Simulation summary

Task: estimate the HSE result for neutral hafnium on the titanium site (site 2 of 3) in tetragonal HfN6Ti5 (No. 123) (48-atom supercell, referenced to the pure elements) (remark: doubtful: it includes the strain energy of another functional's geometry).
Answer: formation energy 0.26 eV

Task: estimate the r²SCAN result for a neutral Al-on-Y antisite in YGa2AlN4 (Pmm2) (32-atom cell, from the pure elements).
Answer: formation energy 0.00 eV

Q: What does GGA-PBEsol give for a neutral Ga interstitial in La2ZnGa2 (C2/m) (30-atom cell, from the pure elements)?
A: The formation energy is 0.39 eV.

Task: estimate the GGA-PBEsol result for a neutral vanadium vacancy defect (next to 2 Al and 6 V) in orthorhombic AlV7 (No. 65) (32-atom cell, Al-rich growth conditions).
Answer: formation energy 2.59 eV

Task: estimate the r2SCAN+D3(BJ) result for a neutral titanium vacancy defect in trigonal Al3Ru6TaTi2 (No. 164) (36-atom supercell, referenced to the pure elements).
Answer: formation energy 5.48 eV

Q: What does GGA-PBEsol give for a neutral carbon vacancy defect in hexagonal C2CuSbSc4 (No. 187) (32-atom supercell, referenced to the pure elements)?
A: The formation energy is 1.61 eV.

Task: estimate the TM result for the neutral rubidium self-interstitial in tetragonal H5PtRb3 (No. 127) (36-atom supercell, referenced to the pure elements) (remark: doubtful: it includes the strain energy of another functional's geometry).
Answer: formation energy 1.43 eV

Q: What does DFT-LDA give for a neutral Ne interstitial in K2SiAs2 (Ibam) (30-atom cell, from the pure elements) (remark: doubtful: it includes the strain energy of another functional's geometry)?
A: The formation energy is 0.28 eV.

Q: What does r²SCAN give for neutral indium on the gallium site (site 1 of 6) in monoclinic As6Ga6InSb (No. 8) (42-atom supercell, referenced to the pure elements)?
A: The formation energy is 0.51 eV.

Q: What does rev-vdW-DF2 give for a neutral germanium vacancy defect (site 3 of 3) in tetragonal Ge4PdPt3Y2 (No. 115) (30-atom supercell, referenced to the pure elements) (remark: doubtful: it includes the strain energy of another functional's geometry)?
A: The formation energy is 1.64 eV.

Q: What does HSE give for neutral niobium on the germanium site (next to 3 Nb and 6 Pd) in hexagonal GeNbPd (No. 189) (27-atom supercell, referenced to the pure elements) (remark: doubtful: it includes the strain energy of another functional's geometry)?
A: The formation energy is 2.50 eV.

Q: What does r²SCAN give for a neutral phosphorus vacancy defect (site 4 of 6) in monoclinic GaIn5P6 (No. 8) (36-atom supercell, referenced to the pure elements)?
A: The formation energy is 3.09 eV.

Q: What does GGA-PBEsol give for a neutral zirconium vacancy defect (next to 3 C) in trigonal CInNZr3 (No. 164) (36-atom supercell, referenced to the pure elements)?
A: The formation energy is 5.55 eV.

Task: estimate the HSE result for a neutral selenium vacancy defect (site 3 of 3) in trigonal ordered Hg0.25Zn0.75Se0.75Te0.25 (No. 156) (32-atom supercell, referenced to the pure elements) (remark: doubtful: it includes the strain energy of another functional's geometry).
Answer: formation energy 4.04 eV

Task: estimate the GGA-PBEsol result for neutral indium on the arsenic site (site 2 of 4) in trigonal ordered In0.25Ga0.75As (No. 156) (32-atom supercell, referenced to the pure elements) (remark: doubtful).
Answer: formation energy 1.69 eV

Task: estimate the GGA-PBEsol result for a neutral sodium vacancy defect in cubic Cs2F6NaTl (No. 225) (40-atom supercell, referenced to the pure elements).
Answer: formation energy 6.31 eV

Task: estimate the optPBE-vdW result for a neutral S vacancy (site 3 of 3) in Zn6S5Te (C2) (36-atom cell, from the pure elements) (remark: doubtful: it includes the strain energy of another functional's geometry).
Answer: formation energy 3.16 eV

Q: What does HSE give for neutral iron on the tantalum site in tetragonal FePTa4 (No. 124) (24-atom supercell, referenced to the pure elements) (remark: doubtful: it includes the strain energy of another functional's geometry)?
A: The formation energy is 0.16 eV.

Task: estimate the PET-OMat-S (machine-learned potential) result for a neutral zirconium vacancy defect in trigonal In9Zr2 (No. 147) (33-atom cell, In-rich growth conditions).
Answer: formation energy 0.56 eV

Task: estimate the HSE result for the neutral cadmium self-interstitial in orthorhombic CdO3Sr2 (No. 44) (30-atom supercell, referenced to the pure elements) (remark: doubtful: it includes the strain energy of another functional's geometry).
Answer: formation energy 4.03 eV

Q: What does SevenNet-0 (machine-learned potential) give for neutral gold on the manganese site in tetragonal AlAu5Mn (No. 123) (28-atom supercell, referenced to the pure elements)?
A: The formation energy is 0.44 eV.

Q: What does HSE give for neutral ruthenium on the vanadium site in tetragonal Ru5Sc4V (No. 123) (40-atom supercell, referenced to the pure elements) (remark: doubtful: it includes the strain energy of another functional's geometry)?
A: The formation energy is 2.32 eV.

Q: What does GGA-PBEsol give for a neutral Y-on-Sc antisite (site 3 of 5) in YSc5InN7 (Cm) (28-atom cell, from the pure elements)?
A: The formation energy is 0.69 eV.

Task: estimate the DFT-LDA result for neutral gallium on the phosphorus site (site 6 of 6) in triclinic ordered Ga0.5Al0.5P0.75As0.25 (No. 1) (32-atom supercell, referenced to the pure elements) (remark: doubtful: it includes the strain energy of another functional's geometry).
Answer: formation energy 3.40 eV

Q: What does r²SCAN give for neutral rhodium on the germanium site in rhombohedral Al4Ge2RhY (No. 166) (32-atom supercell, referenced to the pure elements)?
A: The formation energy is 0.34 eV.

Task: estimate the r2SCAN+SOC result for neutral tantalum on the titanium site (site 2 of 2) in monoclinic C7Nb3Ta2Ti2 (No. 8) (42-atom supercell, referenced to the pure elements) (remark: doubtful: it includes the strain energy of another functional's geometry).
Answer: formation energy 0.71 eV

Task: estimate the MS1 result for a neutral Al-on-C antisite (next to 6 W) in NbWAlC (P-3m1) (32-atom cell, from the pure elements) (remark: doubtful: it includes the strain energy of another functional's geometry).
Answer: formation energy 4.01 eV

Task: estimate the HSE result for a neutral Ga vacancy in AgCu2GaS4 (Pmn21) (32-atom cell, from the pure elements) (remark: doubtful: it includes the strain energy of another functional's geometry).
Answer: formation energy 3.81 eV

Q: What does r²SCAN give for a neutral Si vacancy (site 3 of 4) in Ge5Si7 (P-4m2) (48-atom cell, Ge-rich)?
A: The formation energy is 3.36 eV.

Task: estimate the MACE-MPA-0 (machine-learned potential) result for neutral nickel on the manganese site in tetragonal FeMnNi3Pd3 (No. 99) (32-atom supercell, referenced to the pure elements).
Answer: formation energy 0.82 eV

Q: What does DFT-LDA give for a neutral oxygen vacancy defect (next to 1 Mg and 3 Sn) in monoclinic ordered Mg1.5Zn0.5SnO3 (No. 6) (24-atom supercell, referenced to the pure elements) (remark: doubtful: it includes the strain energy of another functional's geometry)?
A: The formation energy is 4.40 eV.

Task: estimate the GGA-PBEsol result for the neutral platinum self-interstitial in tetragonal La2Pt3Si4V (No. 115) (30-atom supercell, referenced to the pure elements).
Answer: formation energy 1.60 eV